Simulation summary

r²SCAN gives Ta2W2Cu intermetallic (I4/mmm, tetragonal) a bulk modulus K of 240 GPa.
Measurements on GeS (alpha-SnS type, Pnma) at ambient pressure find a bulk modulus of 40.7 GPa. rev-vdW-DF2 predicts that rock-salt GeS (Fm-3m, cubic) (at 2 GPa) (remark: doubtful) has a bulk modulus K of 74 GPa.